compound  case  theory  remark  result
wurtzite gallium mononitride  nitrogen–gallium divacancy (V_N–V_Ga), net magnetization 1 μB (q = -1), 0 μB (q = -2)  r²SCAN  such values missed their lab check  FWHM at 0 K of the luminescence from electron capture by a centre of charge -1 0.40 eV; emission FWHM at 0 K for hole capture in charge state -2 0.30 eV
beta-trisilicon tetranitride  iridium interstitial, net magnetization 1 μB (q = +2), 2 μB (q = +1)  HSE06  a lower electronic state was found; such values missed their lab check  FWHM at 0 K of the luminescence from electron capture by a centre of charge +2 0.63 eV
monoclinic hafnium(IV) oxide  silicon incorporated on the hafnium sublattice, total spin moment of 0 μB in the 0 charge state and 1 μB in the -1 charge state, with a metastable structure in the 0 charge state  r²SCAN  one vibration describes it poorly; the host also self-traps holes; such values missed their lab check  emission FWHM at 0 K for hole capture in charge state -1 0.42 eV
4H-carborundum  rhenium incorporated on the silicon sublattice, at a cubic (k) Si lattice site, total spin moment 1 μB in the +2 charge state and 2 μB in the +1 charge state  HISS  such values missed their lab check  FWHM at 0 K of the luminescence from electron capture by a centre of charge +2 0.43 eV